[rMS-RPBEl] Pd2In3 (P-3m1): electronic density of states near the Fermi level (within about 0.2 eV) = 0.278 states/eV per atom
[HSE06 hybrid DFT] YCuAu2 (I4/mmm): electronic density of states near the Fermi level (within about 0.2 eV) = 0.440 states/eV per atom, mean Fermi speed = 8.257 10⁵ m/s